DFT results

Crystal, Space group, System, Method, Remark, Substitution energy [eV]
ordered PtS0.5SeTe0.5, Pm, "P_Se (site 1 of 2), 1 in 8", PBE+D3(BJ), -, 0.37
rock-salt lead monotelluride, Fm-3m, "Bi_Pb, 1 in 16", r²SCAN, doubtful: it includes the strain energy of another functional's geometry, 1.16
LaIrSi3, I4mm, "Sr_La, 1 in 5", PBE, -, 1.13
CuAu-ordered CuInS2, P-4m2, "Co substituting for Cu, 1 in 8", PET-OMat-S (machine-learned potential), -, 0.73
sodium acid fluoride (NaHF2), I4/mcm, "Mg_Na, 1 in 8", PBE, doubtful: it includes the strain energy of another functional's geometry, 2.45
ordered Ga0.6Al0.4As, Cm, "Si_Ga (site 2 of 2), 1 in 9", WC, doubtful: it includes the strain energy of another functional's geometry, 1.43
theta-CuGa2, -, "Pb_Ga, 1 in 16", PET-OMAD-S (machine-learned potential), -, 1.00
LiZnPS4, I-4, "Si substituting for P, 1 in 5", MACE-MPA-0+D3(BJ) (machine-learned potential), -, -0.80
MgZn4SSe4, R3m, "B substituting for Zn (site 2 of 4), 1 in 12", PET-OMat-S (machine-learned potential), -, 3.42
CuIn2Al3O8, P1, "Ga_In (site 2 of 2), 1 in 4", PET-OMat-S (machine-learned potential), -, -0.59
W2MoS4Se2, -, "Sb_Se (next to 2 Mo and 1 W) in a sheet, 1 in 6", LDA, doubtful: it includes the strain energy of another functional's geometry, 2.16
antifluorite dilithium sulfide, Fm-3m, "Ni_Li, 1 in 32", PBEsol, -, 2.99